Compound  Case  Functional  Remark  Total energy difference with respect to the polar Pca2_1 polymorph [meV per formula unit]
Hf0.5Zr0.5O2 with the monoclinic P21/c structure, Ca acceptors on 6.25% of the cation sublattice, O-site vacancies (3.12%) providing charge compensation  stress-free, one quasi-random Hf15Zr15Ca2O62 cell  LDA  not checked against measurements  -29.4
antipolar orthorhombic (Pbca) ZrO2 with Y on 6.25% of the cation sites and compensating vacancies on 1.56% of the O sites, with the dopants filling adjacent cation planes in turn, normal to the polar phase's b axis  stress-free, Zr30Y2O63 cell  LDA  not checked against measurements  -10.3
lanthanum–silicon co-doped tetragonal ZrO2 (P42/nmc), on 12.5% and 6.25% of cation sites respectively, with 3.12% of O sites vacant as compensation  stress-free, one quasi-random Zr26La4Si2O62 cell  HSE06 on r2SCAN+rVV10 geometries  the same calculation in r2SCAN+rVV10 missed its lab check; the polar phase is strongly distorted; the tetragonal cell is distorted, and is tetragonal only on average  -61.4
monoclinic (P21/c) ZrO2 with Sc on 6.25% of the cation sites, compensating vacancies on 1.56% of the O sites and uncompensated vacancies on 1.56% of the O sites  stress-free, one quasi-random Zr30Sc2O62 cell  PBEsol  not checked against measurements  -45.3
antipolar orthorhombic (Pbca) ZrO2 with Y on 12.5% of the cation sites and compensating vacancies on 3.12% of the O sites, with the dopants filling adjacent cation planes in turn, normal to the polar phase's c axis  stress-free, Zr28Y4O62 cell  PBEsol  not checked against measurements; the polar phase is strongly distorted  -0.7
Ca-substituted Pbca HfO2 (3.12% of cation sites) carrying both compensating (1.56%) and uncompensated (1.56%) vacancies on the O sublattice  stress-free, one quasi-random Hf31CaO62 cell  LDA  not checked against measurements  -15.4
P21/c ZrO2 with N substituting on 6.25% of anion sites, charge-balanced by O vacancies at 3.12% site concentration  stress-free, Zr32O58N4 cell  HSE06 on r2SCAN+rVV10 geometries  not checked against measurements; the polar phase is strongly distorted; a more distorted form of the stress-free polar phase is lower  -86.6
tetragonal (P42/nmc) ZrO2 with Y on 6.25% of the cation sites, Ce on 3.12% of the cation sites and compensating vacancies on 1.56% of the O sites  stress-free, one quasi-random Zr29Y2CeO63 cell  r2SCAN+rVV10  this method missed its lab check  -4.6
orthorhombic antipolar HfO2 (space group No. 61, Pbca) containing gadolinium on 12.5% and tantalum on 12.5% of its cation sites  stress-free, one quasi-random Hf24Gd4Ta4O64 cell  HSE06 on r2SCAN+rVV10 geometries  not checked against measurements  -7.8
antipolar orthorhombic (Pbca) ZrO2 with Ce on 12.5% of the cation sites, with the dopants filling adjacent cation planes in turn, normal to the polar phase's c axis  stress-free, Zr28Ce4O64 cell  LDA  not checked against measurements  -9.1
antipolar Pbca HfO2 co-doped with 12.5% Gd and 6.25% Ce on the cation sublattice and charge-compensated by 3.12% vacancies on the O sublattice  stress-free, one quasi-random Hf26Gd4Ce2O62 cell  r2SCAN+rVV10  not checked against measurements; the polar phase is strongly distorted  -4.1
P42/nmc tetragonal ZrO2, Ga on 6.25% of cation sites, compensating O vacancies on 1.56% of O sites  stress-free, one quasi-random Zr30Ga2O63 cell  LDA  the same calculation in r2SCAN+rVV10 missed its lab check  -19.9
In-doped Pbcn HfO2 (12.5 cat.% In) with compensating O vacancies on 3.12% of O sites  stress-free, one quasi-random Hf28In4O62 cell  PBEsol  not checked against measurements  69.7
yttrium and tantalum co-doped HfO2, monoclinic P21/c polymorph, 6.25% and 6.25% of cation sites respectively  stress-free, one quasi-random Hf28Y2Ta2O64 cell  LDA  not checked against measurements  -42.3
monoclinic (P21/c) Hf0.5Zr0.5O2 where Al occupies 3.12% of the cation sites and F occupies 1.56% of the anion sites  stress-free, one quasi-random Zr16Hf15AlO63F cell  LDA  not checked against measurements  -42.6
ZrO2 with the monoclinic P21/c structure, In acceptors on 12.5% of the cation sublattice, O-site vacancies (3.12%) providing charge compensation  stress-free, one quasi-random Zr28In4O62 cell  r2SCAN+rVV10  not checked against measurements  -30.2
non-polar orthorhombic (Pbcn) Hf0.5Zr0.5O2 with Ga on 6.25% of the cation sites and Ta on 6.25% of the cation sites  stress-free, one quasi-random Hf14Zr14Ga2Ta2O64 cell  r2SCAN+rVV10  not checked against measurements  52.7
Sn-substituted ZrO2 (monoclinic, P21/c) with a Sn cation fraction of 3.12%  stress-free, one quasi-random Zr31SnO64 cell  PBEsol  not checked against measurements  -50.0
aluminum–scandium co-doped tetragonal ZrO2 (P42/nmc), on 3.12% and 3.12% of cation sites respectively, with 1.56% of O sites vacant as compensation  stress-free, one quasi-random Zr30AlScO63 cell  HSE06 on r2SCAN+rVV10 geometries  the same calculation in r2SCAN+rVV10 missed its lab check  6.9
Hf0.5Zr0.5O2 with the monoclinic P21/c structure, Zn acceptors on 6.25% of the cation sublattice, O-site vacancies (3.12%) providing charge compensation  stress-free, one quasi-random Hf15Zr15Zn2O62 cell  r2SCAN+rVV10  not checked against measurements  -35.1
tetragonal (P42/nmc) HfO2 with La on 3.12% of the cation sites, Sc on 3.12% of the cation sites and compensating vacancies on 1.56% of the O sites  stress-free, one quasi-random Hf30LaScO63 cell  r2SCAN+rVV10  this method missed its lab check; the tetragonal cell is distorted, and is tetragonal only on average  33.0
antipolar o-ZrO2 (Pbca) with 18.8% Sc cation substitution compensated by 4.69% vacancies on the O sublattice  stress-free, one quasi-random Zr26Sc6O61 cell  PBEsol  not checked against measurements; a more distorted form of the stress-free polar phase is lower  -22.8
non-polar orthorhombic (Pbcn) HfO2 where W fills 6.25% and charge-compensating vacancies fill 3.12% of the cation sites  stress-free, one quasi-random Hf29W2O64 cell  HSE06 on r2SCAN+rVV10 geometries  not checked against measurements  -13.1
antipolar o-Hf0.5Zr0.5O2 (Pbca) with 6.25% Ba cation substitution compensated by 3.12% vacancies on the O sublattice  stress-free, one quasi-random Hf15Zr15Ba2O62 cell  r2SCAN  not checked against measurements  -22.8
antipolar Pbca HfO2 co-doped with 6.25% Y and 3.12% Si on the cation sublattice and charge-compensated by 1.56% vacancies on the O sublattice  stress-free, one quasi-random Hf29Y2SiO63 cell  r2SCAN  not checked against measurements  -6.4
gadolinium–titanium co-doped tetragonal Hf0.5Zr0.5O2 (P42/nmc), on 6.25% and 3.12% of cation sites respectively, with 1.56% of O sites vacant as compensation  stress-free, one quasi-random Zr15Hf14Gd2TiO63 cell  HSE06 on r2SCAN+rVV10 geometries  the same calculation in r2SCAN+rVV10 missed its lab check  6.9
t-phase Hf0.5Zr0.5O2 (space group P42/nmc) with 3.12 cation% Lu and 3.12 cation% Ta  stress-free, one quasi-random Hf15Zr15LuTaO64 cell  PBEsol  the same calculation in r2SCAN+rVV10 missed its lab check  48.5
Al-substituted Pbca HfO2 (6.25% of cation sites) carrying both compensating (1.56%) and uncompensated (1.56%) vacancies on the O sublattice  stress-free, one quasi-random Hf30Al2O62 cell  PBEsol  not checked against measurements  12.2
HfO2 with the monoclinic P21/c structure, Mg acceptors on 3.12% of the cation sublattice, O-site vacancies (1.56%) providing charge compensation  stress-free, one quasi-random Hf31MgO63 cell  LDA  not checked against measurements  -49.5
tetragonal (P42/nmc) HfO2 with Al on 6.25% of the cation sites and Ta on 6.25% of the cation sites  stress-free, one quasi-random Hf28Al2Ta2O64 cell  r2SCAN  the same calculation in r2SCAN+rVV10 missed its lab check; the tetragonal cell is distorted, and is tetragonal only on average  18.8
non-polar orthorhombic (Pbcn) Hf0.5Zr0.5O2 with In on 6.25% of the cation sites and Ta on 6.25% of the cation sites  stress-free, one quasi-random Hf14Zr14In2Ta2O64 cell  HSE06 on r2SCAN+rVV10 geometries  not checked against measurements  -2.8
monoclinic (P21/c) Hf0.5Zr0.5O2 with Ta on 6.25% of the cation sites and N on 3.12% of the anion sites  stress-free, one quasi-random Hf15Zr15Ta2O62N2 cell  LDA  not checked against measurements  -51.0